Simulation summary

Formula  System  Functional  Remark  Result
Te-doped 2H-WS2 (P63/mmc, 6.25% of S sites substituted, 2.3×10²¹ cm⁻³)  layered crystal in bulk form, neutral dopant superlattice, r2SCAN+rVV10 cell parameters of the undoped host, SOC excluded  HSE06 on r2SCAN+rVV10 geometries  not checked against measurements  dopant scattering potential for electrons (rms matrix element times cell volume, between states 1.14 Å⁻¹ apart and 0.01 eV from the band edge) 19 eV Å³
Ta-doped cubic SrTiO3 (Pm-3m) with 6.25% of the Ti sites substituted (1.0×10²¹ cm⁻³)  non-SOC calculation, ordered array of neutral impurities, host at its undoped r2SCAN lattice constants  LAK on r2SCAN geometries  not checked against measurements; forms that distort the whole host were lower  dopant scattering potential for electrons (rms matrix element times cell volume, between states 0.80 Å⁻¹ apart and 0.09 eV from the band edge) 4 eV Å³
bulk BAs (F-43m) in which 1.56% of the arsenic sites are occupied by tellurium (impurity density 5.7×10²⁰ cm⁻³)  non-SOC calculation, ordered array of neutral impurities, host at its undoped r2SCAN lattice constants  HSE06 on r2SCAN geometries  not checked against measurements  dopant scattering potential for electrons (rms matrix element times cell volume, between states 0.66 Å⁻¹ apart and 0.01 eV from the band edge) 40 eV Å³
ZnTe (F-43m) with Cl on 6.25% of the Te sites (1.1×10²¹ cm⁻³)  periodic array of neutral dopants, at the undoped r2SCAN+rVV10 lattice, no spin-orbit coupling  TASK on r2SCAN geometries  not checked against measurements  dopant scattering potential for electrons (rms matrix element times cell volume, between states 1.03 Å⁻¹ apart and 0.39 eV from the band edge) 100 eV Å³